DFT results

SiH4 adsorbed on zinc-blende ZnS(110), with one H2S for each top Zn, a third of them split into SH and H, molecular adsorption, coverage 0.82 nm⁻² | ωB97M-V//r²SCAN+rVV10 (remark: not checked against measurements; the surface is metastable, as it has a lower form) | adsorption energy E_ads (negative = exothermic) -0.31 eV
ZrAl intermetallic [No. 63], Zr-site vacancy (V_{Zr}) | r2SCAN (remark: not checked against measurements; its lowest form is Al vacancy plus Al on Zr's site; uses lower magnetic states in which it wasn't relaxed) | migration volume for diffusion along [100] 8.8 Å³ | Vineyard prefactor for migration along a 1.1 THz | absolute value of the saddle-point imaginary phonon frequency for diffusion along a 2.0 THz